crystal, symmetry, system, theory, remark, result
TaCu, P-6m2, -, DFT (PBEsol), -, Θ_D (elastic) 276.9 K
TiVO3, R3c, -, optB88-vdW, not the ground state, max. atomic spin moment m_s 2.041 Bohr magnetons
ordered In0.4Al0.6Sb, "I-4m2, #119", -, DFT-LDA, without LO-TO splitting, highest optical phonon frequency at Γ 325 cm^-1
ordered Sc0.8Ga0.2N, "I4/m, #87", -, DFT-LDA, -, orientationally averaged effective hole mass (harmonic average) 0.388 m₀
MoS2, "P4_2/mnm, #136", -, r²SCAN+SOC, -, average DOS within approximately ±0.2 eV of the Fermi level 0.601 states/eV per atom
RbScTe2, "R-3m, #166", +1% uniaxial strain parallel to [1-100], DFT (PBEsol), without LO-TO splitting, highest optical phonon frequency at Γ 232 cm^-1
ZrTiTa2Mo6, Amm2, -, r2SCAN meta-GGA, -, unit-cell parameter a 3.201 Å; b-axis lattice constant 4.637 Å; c 22.43 Å; density ρ 10.74 g/cm3; mean nearest-neighbor separation 2.717 Å; minimum first-shell distance around Mo 2.650 Å
Cd4MgSeTe4, R3m, -, HSE06 hybrid DFT, -, computed VBM–CBM gap 1.39 eV
ordered In0.75Al0.25As0.25Sb0.75, "Pm, #6", -, MACE-MPA-0 (machine-learned potential), -, lowest zone-center optical phonon frequency (negative if imaginary) 34.77 cm^-1
Rh3Sn, "Pm-3m, #221", -, rev-vdW-DF2, -, formation energy from the elements -0.22 eV/atom
TiReSSe3, "P3m1, #156", -, LDA (VWN), -, average DOS within approximately ±0.2 eV of the Fermi level 0.824 states/eV per atom; max. atomic spin moment m_s 0.000 Bohr magnetons
MgZnCd5Te7, Cm, -, DFT (PBEsol), -, mean nearest-neighbour (NN) distance of magnesium for a coordination number of 4 2.777 Å; mean nearest-neighbour (NN) distance of zinc for a coordination number of 4 2.658 Å